DFT results

According to DFT-HSE06, chromium on the tungsten site (Cr(W)) in HfWRuC in P-6m2 (1 in 8) has a ΔE_sub of 1.68 eV.
At the DFT-HSE06 level, cadmium on the aluminum site (Cd(Al)) in Zr₃Ta₂AlC₂ in P3m1 (1 in 4) shows a ΔE_sub of 1.05 eV.
According to WC, the (11-20) surface of BaVAsO6 in P312 (10.0 Å film) has an ionization potential of 7.27 eV.
At the DFT-HSE06 level, V₃W in Fm-3m (remark: doubtful: it includes the strain energy of another functional's geometry) shows a formation energy from the elements of -0.04 eV/atom.
According to PET-OMAD-S (machine-learned potential), Cd₃Zn₃S₂Se₄ in Pm has a V/N of 24.0 Å³ per atom.
At the optPBE-vdW level, zinc on the aluminum site (Zn(Al)) (next to 4 P) in InAl₃P₃Sb in R3m (1 in 12) shows a ΔE_sub of 0.84 eV.
According to DFT-HSE06, PdAg₄Zn₅ in P4/mmm (remark: doubtful: it includes the strain energy of another functional's geometry) has a formation energy from the elements of -0.19 eV/atom.
At the r2SCAN+rVV10 level, the (110) face of half-Heusler ZrNiGe (10.3 Å film) shows a WF of 4.00 eV.
At the DFT-HSE06 level, Ge substituting for Si (10-fold site) in Ti5Si3 in I4/mcm (1 in 12) shows a DOS within ~0.4 eV of EF of 0.730 states/eV per atom.
At the DFT-PBEsol level, a neutral In vacancy (5-fold site) in Sr3In8Sn3 in C2/m (28-atom cell) shows a DOS within ~0.4 eV of EF of 0.433 states/eV per atom.
At the SevenNet-l3i5 (machine-learned potential) level, Pd₆NiAg₂Sn₃ in C2/m shows a V/N of 16.8 Å³ per atom.
According to DFT-PBEsol, SnSi6C in Cm has a V/N of 18.3 Å³ per atom.
According to SOGGA, γ′-Pt₃Al has a DOS within ~0.4 eV of EF of 0.574 states/eV per atom.
According to DFT-r2SCAN, KBaHgSb in F-43m has a V/N of 36.0 Å³ per atom.
At the HSE06+D3(BJ) level, Ta5NbC3Se6 in Cm shows a theoretical bandgap of 0.00 eV.
According to DFT-HSE06, the (100) face of HgP₂ in Pna2₁ (9.8 Å film) has an average nearest-neighbor distance of 2.283 Å, a height difference between the highest and lowest nuclei in the film of 7.678 Å and a shortest interatomic contact of 2.169 Å.
At the DFT-r2SCAN level, Hf₃ZrNb₂N₆ in P-6m2 shows an a-axis length of 3.083 Å and a c-axis length of 16.52 Å.
At the DFT-PBEsol level, silver on the iridium site (Ag(Ir)) (site 2 of 2) in WFeIr₆ in P4/mmm (1 in 24) shows an a-axis length of 5.407 Å, a c-axis length of 3.832 Å, a mean dopant-site bond length (CN = 12) of 2.741 Å and a change in cell volume per atom of 0.503 %.
According to vdW-DF2, tin on the gallium site (Sn(Ga)) in Hf₂Cu₂Ga in P4/mbm (1 in 6) has a DOS within ~0.4 eV of EF of 0.618 states/eV per atom.
At the rev-vdW-DF2 level, a neutral aluminum interstitial (Alᵢ) in La₂Ir₃CuAl₄ in C222 (30-atom cell, from the pure elements) (remark: doubtful: it includes the strain energy of another functional's geometry) shows a formation enthalpy of 1.64 eV.
According to DFT-HSE06, S substituting for O (site 3 of 3) in Y3BiO3 in P-1 (1 in 12) has a theoretical largest spacing between adjacent energy levels near the Fermi level of 0.740 eV and a theoretical ε(lowest unoccupied) − ε(highest occupied) of 0.740 eV.
According to DFT-HSE06, In substituting for Cd in Na6CdGe2 in C2/m (1 in 4) has a ΔE_sub of 0.27 eV.
According to r2SCAN+D3(BJ)-ATM, Sb substituting for S (site 4 of 5) in Cd2Zn5S5Se2 in R3m (1 in 15) has a net magnetic moment of the simulation cell (spin only) of 1 Bohr magnetons and a maximum site-projected spin moment of 0.255 Bohr magnetons.
At the Hartree-Fock level, tin on the gallium site (Sn(Ga)) (site 2 of 8) in Ga₈Se₅S₃ in P3m1 (1 in 24) (remark: doubtful) shows a net magnetic moment of the simulation cell (spin only) of 1 Bohr magnetons.
According to DFT-HSE06, Be₂HgZnS₄ in Cm has a theoretical largest spacing between adjacent energy levels near the Fermi level of 2.819 eV and a theoretical ε(lowest unoccupied) − ε(highest occupied) of 2.819 eV.
According to DFT-HSE06, Ta3Co4Ge2Si2 in Immm (remark: doubtful: it includes the strain energy of another functional's geometry) has a formation energy from the elements of -0.33 eV/atom.
At the DFT-HSE06 level, the (110) face of cubic HgF₂ (21.5 Å film) shows an ionization potential of 8.44 eV.
According to DFT-r2SCAN, the (100) surface of Rb2PdN2O4Cl2 in Cmce (7.6 Å film) has a surface formation energy of 0.14 J m⁻².
According to DFT-PBEsol, a neutral carbon interstitial (Cᵢ) in HfAs in R3m (28-atom cell) has a DOS within ~0.4 eV of EF of 0.304 states/eV per atom.
According to DFT-PBEsol, VZnGa₂ in I-4m2 has a V/N of 14.0 Å³ per atom.
At the DFT-r2SCAN level, a neutral selenium vacancy (V(Se)) (next to 1 Cu, 1 Sc and 2 Zr) in ScCuZrSe₄ in Imma (28-atom cell) shows an average displacement of first-nearest-neighbor atoms away from the defect site of 0.445 Å and a max. displacement of host atoms of 0.725 Å.
At the BEEF-vdW level, TaTi₂NbAl₄ in I4/mmm shows a DOS within ~0.4 eV of EF of 0.693 states/eV per atom.